Computed values

tetragonal LiZn2GaS4 (space group I-42m) by PBEsol+D3 → theoretical energy band gap 2.40 eV